GFN1-xTB (tight binding) run on Al₃P₂As (space group I-4m2, no. 119) finished: G_VRH = 34.77 GPa, E_VRH = 89.35 GPa, single-crystal elastic constant C11 = 123.7 GPa, single-crystal elastic constant C12 = 30.69 GPa, single-crystal elastic constant C13 = 53.97 GPa, single-crystal elastic constant C33 = 98.59 GPa
PET-MAD-S 1.6 (machine-learned potential) run on AgLaTe (space group P4/nmm, no. 129), uniaxial strain ε = -0.75% along [100] finished: lowest zone-centre optic mode frequency (negative when imaginary) = 36.34 1/cm